Simulation summary

| Compound | Symmetry | System | Functional | E$_{vac}$ − E$_{F}$ [eV] |
|---|---|---|---|---|
| monoclinic In$_{3}$Se$_{2}$S$_{2}$ | C2/m | (201) face, terminated by a half-occupied layer of In over Se | r2SCAN+rVV10 | 4.45 |
| rhombohedral HfRh$_{4}$Al$_{3}$ | R$\bar{3}$m | (10$\bar{1}$1) face, terminated by a half-occupied layer of Al over Rh and Al | DFT (r2SCAN) | 4.28 |